Simulation summary

Pb₇SiC₄ [P3m1]
functional: GGA-PBEsol
DOS within ~0.4 eV of EF: 0.316 states/eV per atom

ZnGeP₂ [Aem2]
functional: mBJ
computed minimum direct band gap: 0.902 eV
measured: ZnGeP2 (I-42d): smallest direct gap = 2.34 eV (300 K, reflectance spectra)

SnHfS2Se2 [C2/m]
functional: r2SCAN+D3(BJ)
computed minimum direct band gap: 0.846 eV

Rb₂FeO₄ [Cmcm], ferromagnetic (001) planes stacked antiferromagnetically
functional: GGA-PBEsol
calculated density: 3.532 g/cm^3
average nearest-neighbour interatomic distance: 1.995 Å

Ga₇P₂Bi₂Sb₃ [R3m], under 4 GPa pressure
functional: PET-MAD-S 1.6 (machine-learned potential)
cell volume per atom: 25.5 Å³/atom

In₂Ni₃As [R3̄m]
functional: PET-OMat-S (machine-learned potential)
remark: without LO-TO splitting
highest Γ-point phonon frequency: 288 cm⁻¹

AuBiTe [C2/c], at the lattice parameters of AuSbTe
functional: GGA-PBEsol
remark: doubtful: it relaxed to a cell whose proportions differ from the given one's by over 8%
DOS within ~0.4 eV of EF: 0.356 states/eV per atom

C₁₈H₁₆O₄S₂ [P2₁/c], under 4 GPa pressure
functional: r2SCAN+D4
remark: doubtful
electron effective mass: 6.09 m₀

ordered CdS₀.₅Te₀.₅ [R3m], ordered R3m structure with 38% unlike-atom pairs
functional: Stillinger-Weber (force field)
cell volume per atom: 29.1 Å³/atom

LaCoH₅ [Immm], under 4 GPa pressure
functional: GGA-PBEsol
cell volume per atom: 8.1 Å³/atom

μ-Ta₇Ni₆
functional: HSE
cell volume per atom: 14.3 Å³/atom

Y2CuZn4Ga3 [P-4m2], +2% biaxial strain in the (100) plane
functional: SevenNet-0 (machine-learned potential)
cell volume per atom: 18.1 Å³/atom